DFT results

Hf6ZrTiRh4 (No. 107) | mBEEF | density of states N(E) averaged over approximately EF ± 0.4 eV: 0.703 states/eV per atom | ΔE_mix vs. P4mm Hf3ZrRh2 and P4mm Hf3TiRh2: 6.324 meV atom⁻¹
NbAu4 (Fmmm) | PBEsol (remark: doubtful: it relaxed to a cell whose proportions differ from the given one's by over 8%) | density of states N(E) averaged over approximately EF ± 0.4 eV: 0.502 states/eV per atom | highest Γ-point phonon frequency of the simulation cell: 215.1 cm-1